DFT results

PBEsol on HSE06 geometries gives Au_Mg in rock-salt MgO (charge 0, spin 1/2, about D4h symmetry, nucleus: Mg with 6 O at 2.09 to 2.12 Å, 2.99 Å from the atom with the most spin, mean of 4 alike) (remark: the isotropic part lacks core polarization) an A_iso(²⁵Mg) of 0.79 MHz and a b(²⁵Mg) = (A∥ − a)/2 of -0.10 MHz.